DFT results

DFT-HSE06 run on PbGe2Br6 in C2/m, sheet, 3 layers (remark: doubtful) finished: hole effective mass (harmonic mean over directions) = 1.283 m₀
DFT-r2SCAN run on Cu2HfSeS2 in P21/m finished: hole effective mass (harmonic mean over directions) = 0.524 m₀, median energy of optical transitions = 4.091 eV, ΔH_mix relative to Cu2HfS3 (P21/m) and Cu2HfSe3 (P21/m) = 7.929 meV atom⁻¹
DFT-PBEsol run on LiCu2TaS4 in P-42m (remark: doubtful) finished: hole effective mass (harmonic mean over directions) = 0.842 m₀
rVV10 run on O3-NiO2, sheet, 2 layers (remark: doubtful: two programs disagree under rVV10) finished: hole effective mass (harmonic mean over directions) = 3.034 m₀
DFT-PBEsol run on β-Ag2CdI4 in I-42m finished: hole effective mass (harmonic mean over directions) = 0.494 m₀
DFT-r2SCAN run on LaAlO3 in Imma (remark: doubtful) finished: hole effective mass (harmonic mean over directions) = 1.581 m₀
DFT-PBEsol run on Al3AsSb2 in P63mc (remark: doubtful: the gap is so narrow that the bands may be inverted) finished: hole effective mass (harmonic mean over directions) = 0.210 m₀
BLYP+D3(BJ) run on RbMgAuTe2 in Cmme (remark: doubtful) finished: hole effective mass (harmonic mean over directions) = 0.664 m₀
rVV10 run on ZrS2 in R-3m, sheet, 4 layers finished: hole effective mass (harmonic mean over directions) = 1.538 m₀
DFT-HSE06 run on In8Ga4Sb5P7 in C2 finished: hole effective mass (harmonic mean over directions) = 0.121 m₀
MS0 run on Ga2TeSe in C2/m, sheet, 1 layer finished: hole effective mass (harmonic mean over directions) = 2.897 m₀
MGGAC run on AgSnCl3 in R-3 finished: hole effective mass (harmonic mean over directions) = 1.756 m₀